First-principles data

Compound; System; Theory; Remark; Result
α-cristobalite SiO₂ cut along the (101) plane and hydroxylated to 4.9 Q³ Si–OH groups per nm²; "etch step (*O)SiF3 + HBr(g) → *OH + SiBrF3(g) (HBr breaking the last Si-O back bond; once the site has reacted with 2 HF), A_cell = 1.63 nm²"; rev-vdW-DF2//r2SCAN+rVV10; "not checked against measurements; a proton is already shared or passed in the adsorbed state"; adsorption energy ΔE_ads of the unreacted species (more negative = more strongly bound) -0.38 eV
amorphous HfO₂ with 6.7 F/nm²; ligand transfer F* + GeCl4 → Cl* + GeFCl3, which hands Cl to a top Hf atom (originally bonded to 5 F and 1 O), 1.19 nm² slab cell; r2SCAN+rVV10; "not checked against measurements; one patch of a glass that a learned potential made; the surface is metastable, as it has a lower form"; "adsorption energy E_ads prior to reaction, with negative values for exothermic adsorption -0.76 eV; reaction energy at infinite separation of both reactants and products 0.32 eV; final-state energy before desorption, relative to the separated reactants -0.27 eV; desorption energy (E_des) of the gas-phase product 0.59 eV"
H-covered Ge(100)-(2×1) at 1 ML (one H per dimer atom); reaction Ge-H* + SiH2Cl2 → Ge-Cl* + SiH3Cl (ligand's swap with surface hydrogen), in-plane supercell area 1.28 nm²; r2SCAN+rVV10; not checked against measurements; "E_ads of the unreacted molecule (negative = bound) -0.29 eV; E_rxn (separated products vs. separated reactants) 0.17 eV; product-complex energy relative to the separated reactants (products adsorbed, not yet desorbed) -0.10 eV; E_des of the gaseous product 0.27 eV"
otherwise H-covered Si(001)-2×1; reaction GaCl3(g) → GaCl2* + Cl* (dissociative adsorption) at the two atoms of one dimer (bare Si and bare Si), 2.36 nm² cell; rev-vdW-DF2//r2SCAN+rVV10; not checked against measurements; E_ads of the unreacted molecule (negative = bound) -1.56 eV
Si₀.₅Ge₀.₅(100) (2×1) reconstruction with one Cl on each atom of the dimers; etch step (*Si)2(*SiCl)GeCl + Cl(g) → (*Si)(*SiCl)GeCl2 + *Si• (Cl• breaking the Ge-Si back bond, from the Ge side), 1.22 nm² cell, Ge site starting with one 2.16 Å bond to Cl and 2.40, 2.41 and 2.46 Å bonds to Si; r2SCAN+rVV10; "not checked against measurements; one random arrangement of the alloy; without the halogen atom's spin-orbit coupling"; adsorption energy E_ads prior to reaction, with negative values for exothermic adsorption -0.31 eV
(0001) surface of β-Si₃N₄ terminated by NH₂ (6.0 nm⁻²) and NH (6.0 nm⁻²); "etch step (*N)SiF3 + H(g) → *N• + SiHF3(g) (H• breaking the last Si-N back bond, from the Si side; once the site has reacted with 2 HF), A_cell = 1.50 nm²"; HSE06-D3(BJ)//r2SCAN+rVV10; not checked against measurements; "adsorption energy ΔE_ads of the unreacted species (more negative = more strongly bound) -0.01 eV; energy of reaction for infinitely separated reactants and products 0.87 eV; adsorbed product complex energy with respect to the isolated reactants 0.55 eV; desorption energy of the gas-phase product 0.33 eV"
hydroxylated α-Al₂O₃(0001) with 15.3 bridging OH/nm²; reaction O-H* + VCl4 → O-VCl3* + HCl (first ligand exchange), in-plane supercell area 1.37 nm²; r2SCAN+rVV10; "not checked against measurements; other bonds change too"; "E_ads of the unreacted molecule (negative = bound) -1.78 eV; E_rxn (separated products vs. separated reactants) -0.84 eV; product-complex energy relative to the separated reactants (products adsorbed, not yet desorbed) -1.34 eV; E_des of the gaseous product 0.50 eV"
adsorbate-free GaN(101̄0); "reaction PH3(g) → PH2* + H* (dissociative adsorption; PH2 goes to the Ga atom and H to the N atom) at two bonded surface atoms (bare Ga and bare N), in-plane supercell area 1.32 nm²"; HSE06-D3(BJ)//r2SCAN+rVV10; not checked against measurements; "E_ads of the unreacted molecule (negative = bound) -1.13 eV; E_rxn (product vs. separated reactants) -2.54 eV"
H-terminated Ge(001)-(2×1); reaction CH3(g) + H* → CH4(g) (abstraction by a radical) at a surface Sn atom next to Ge, in-plane supercell area 2.56 nm²; HSE06-D3(BJ)//r2SCAN+rVV10; "not checked against measurements; an electron probably moves on adsorption; the surface has already gained unpaired spins"; E_ads of the unreacted molecule (negative = bound) -0.62 eV
diamond(110) covered with H; reaction CH3(g) + H* → CH4(g) (abstraction by a radical) at a surface C atom, in-plane supercell area 1.07 nm²; ωB97M-V//r2SCAN+rVV10; not checked against measurements; "E_ads of the unreacted molecule (negative = bound) -0.16 eV; E_rxn (separated products vs. separated reactants) -0.39 eV; product-complex energy relative to the separated reactants (products adsorbed, not yet desorbed) -0.57 eV; E_des of the gaseous product 0.18 eV"
amorphous HfF4; ligand transfer F* + SiCl3(CH3) → Cl* + SiFCl2(CH3), which hands Cl to a top Hf atom (originally bonded to 6 F), 1.39 nm² cell; ωB97M-V//r2SCAN+rVV10; "not checked against measurements; one site of one small amorphous model"; "adsorption energy E_ads prior to reaction, with negative values for exothermic adsorption -0.63 eV; reaction energy at infinite separation of both reactants and products -0.33 eV; final-state energy before desorption, relative to the separated reactants -0.95 eV; desorption energy (E_des) of the gas-phase product 0.62 eV"
α-AlF3(01-12) at its sixfold site; ligand transfer F* + AlH(CH3)2 → H* + AlF(CH3)2, which hands H to a top Al atom (originally bonded to 6 F), 1.92 nm² cell; HSE06-D3(BJ)//r2SCAN+rVV10; not checked against measurements; "adsorption energy E_ads prior to reaction, with negative values for exothermic adsorption -2.47 eV; reaction energy at infinite separation of both reactants and products -0.02 eV; final-state energy before desorption, relative to the separated reactants -2.75 eV; desorption energy (E_des) of the gas-phase product 2.74 eV"